## YAuZn (Pnma)
DFT-r2SCAN results
mean net atomic charge of Y from Bader analysis: 1.75 e
mean net atomic charge of Au from Bader analysis: -1.63 e
mean net atomic charge of Zn from Bader analysis: -0.11 e

## Cr3RhN (Pm-3m)
DFT-r2SCAN results
mean net atomic charge of Cr from Bader analysis: 1.00 e
mean net atomic charge of Rh from Bader analysis: -1.27 e
mean net atomic charge of N from Bader analysis: -1.72 e

## Au2GeV2Se4 (P21/c)
r2SCAN+rVV10 results
mean net atomic charge of Au from Bader analysis: -0.26 e
mean net atomic charge of Ge from Bader analysis: 0.62 e
mean net atomic charge of V from Bader analysis: 1.33 e
mean net atomic charge of Se from Bader analysis: -0.69 e

## Al2Zn2Ag3 (P-1)
DFT-r2SCAN results
mean net atomic charge of Ag from Bader analysis: -0.49 e
mean net atomic charge of Zn from Bader analysis: -0.10 e
mean net atomic charge of Al from Bader analysis: 0.83 e

## Zn2Cu5Ge (I4/mmm)
DFT-r2SCAN results
mean net atomic charge of Cu from Bader analysis: -0.04 e
mean net atomic charge of Zn from Bader analysis: 0.17 e
mean net atomic charge of Ge from Bader analysis: -0.12 e

## GaPdV2 (P4/mmm)
DFT-r2SCAN results
mean net atomic charge of V from Bader analysis: 0.71 e
mean net atomic charge of Pd from Bader analysis: -1.19 e
mean net atomic charge of Ga from Bader analysis: -0.24 e

## FeYLa2Ca (P4/mmm)
DFT-r2SCAN results
mean net atomic charge of Ca from Bader analysis: 0.95 e
mean net atomic charge of La from Bader analysis: 0.44 e
mean net atomic charge of Y from Bader analysis: 0.40 e
mean net atomic charge of Fe from Bader analysis: -2.12 e

## Ba3Si2As4 (C2/c)
r2SCAN+rVV10 results
mean net atomic charge of Ba from Bader analysis: 1.33 e
mean net atomic charge of Si from Bader analysis: 0.76 e
mean net atomic charge of As from Bader analysis: -1.38 e

## CeLi2Rb2S4 (C2/m)
r2SCAN+rVV10 results
mean net atomic charge of Rb from Bader analysis: 0.81 e
mean net atomic charge of Li from Bader analysis: 0.87 e
mean net atomic charge of Ce from Bader analysis: 1.96 e
mean net atomic charge of S from Bader analysis: -1.33 e

## Pt2V3Ta3 (R32)
DFT-r2SCAN results
mean net atomic charge of Ta from Bader analysis: 0.71 e
mean net atomic charge of V from Bader analysis: 0.79 e
mean net atomic charge of Pt from Bader analysis: -2.24 e

## GaSc (P4/mmm)
DFT-r2SCAN results
mean net atomic charge of Sc from Bader analysis: 1.34 e
mean net atomic charge of Ga from Bader analysis: -1.34 e

## Ta3W2Mo (P4/mmm)
DFT-r2SCAN results
mean net atomic charge of Ta from Bader analysis: 0.65 e
mean net atomic charge of W from Bader analysis: -0.71 e
mean net atomic charge of Mo from Bader analysis: -0.53 e